First-principles data

compound	case	method	remark	quadrupole coupling C_Q of ¹⁷O [MHz]	field-gradient asymmetry η
non-crystalline In-Zn oxide of metal composition In:Zn = 5:1	O atom (bonded to 2 In and 2 Zn; 2.73 Å from the defect) at an O vacancy (charge +2; the missing O was bonded to 4 In; nearest metals In at 2.3 Å, In at 2.7 Å, In at 2.7 Å, In at 2.9 Å and In at 3.5 Å)	r2SCAN	such values missed their lab check; a learned potential made the glass; includes a lasting rearrangement of the glass	-1.05	0.39